Formula, Space group, Case, Functional, Result
LaRu, "Pm-3m, #221", -, r2SCAN+SOC, DOS near EF (about ±0.2 eV) 0.681 states/eV per atom; direction-averaged Drude plasma frequency 6.241 eV; ρ × λ (directional average) 9.015 10⁻¹⁶ Ω m²
Pd₂AuIn₄, "C2/m, #12", "+1.5% shear, axes [010] and [001]", mBEEF, DOS near EF (about ±0.2 eV) 0.390 states/eV per atom
L12 TiIr3, Pm-3m, -, PBEsol, DOS near EF (about ±0.2 eV) 0.666 states/eV per atom; mean magnitude of the group velocity on the Fermi surface 4.910 10⁵ m/s; direction-averaged Drude plasma frequency 6.119 eV; ρ × λ (directional average) 7.538 10⁻¹⁶ Ω m²
SrMgZn₂Si₂, "P-3m1, #164", -, BEEF-vdW, DOS near EF (about ±0.2 eV) 0.174 states/eV per atom
Sr₂PdCu, "R3m, #160", -, r2SCAN, DOS near EF (about ±0.2 eV) 0.652 states/eV per atom; mean magnitude of the group velocity on the Fermi surface 4.925 10⁵ m/s; polycrystalline shear modulus in the Voigt-Reuss-Hill approximation 10.60 GPa; isotropic Young's modulus in the Voigt–Reuss–Hill (VRH) scheme 27.94 GPa; stiffness matrix element C11 62.20 GPa; stiffness matrix element C12 29.19 GPa
AlB3P2As2, P3m1, -, rMS-RPBEl, DOS near EF (about ±0.2 eV) 0.161 states/eV per atom
ZnRh2NiC, P4/mmm, -, HSE06, DOS near EF (about ±0.2 eV) 0.085 states/eV per atom; polycrystalline shear modulus in the Voigt-Reuss-Hill approximation 102.8 GPa; isotropic Young's modulus in the Voigt–Reuss–Hill (VRH) scheme 269.2 GPa; stiffness matrix element C11 433.5 GPa; stiffness matrix element C12 165.8 GPa; stiffness matrix element C13 137.5 GPa
RhCu2Al3, P-3m1, -, HSE03+SOC, DOS near EF (about ±0.2 eV) 0.186 states/eV per atom